Calculated properties

Nb₃B₂ (niobium boride) in P4/mbm, dilute Pt solute; r²SCAN; heat of solution of Pt 0.07 eV; heat of solution of Pt at saturation 1.41 eV; change of volume by one atom of Pt -2.7 Å³
HfTa₅C₆ (hafnium tantalum carbide) in C2/m, dilute Pt solute; r²SCAN; heat of solution of Pt 3.40 eV; heat of solution of Pt at saturation 4.28 eV; change of volume by one atom of Pt 15.4 Å³
Ti₄CN₃ in R3̄m, dilute Pt solute; r²SCAN; heat of solution of Pt 3.61 eV; heat of solution of Pt at saturation 4.69 eV; change of volume by one atom of Pt 15.3 Å³
B27 titanium monosilicide, dilute Pt solute; r²SCAN; heat of solution of Pt -0.20 eV; heat of solution of Pt at saturation 1.41 eV; change of volume by one atom of Pt 7.2 Å³
Ti2CN in P4/mmm, dilute Pt solute; r²SCAN; heat of solution of Pt 3.62 eV; heat of solution of Pt at saturation 4.61 eV; change of volume by one atom of Pt 16.8 Å³
Co3N in P6322, dilute Pt solute; r²SCAN; heat of solution of Pt 0.87 eV; heat of solution of Pt at saturation 1.33 eV; change of volume by one atom of Pt 6.1 Å³
ScHf₅N₅ (scandium hafnium nitride) in C2/m, dilute Pt solute; r²SCAN; heat of solution of Pt 1.95 eV; heat of solution of Pt at saturation 4.20 eV; change of volume by one atom of Pt 4.7 Å³
C49 zirconium disilicide, dilute Pt solute; r²SCAN; heat of solution of Pt -0.88 eV; heat of solution of Pt at saturation 0.87 eV; change of volume by one atom of Pt 1.7 Å³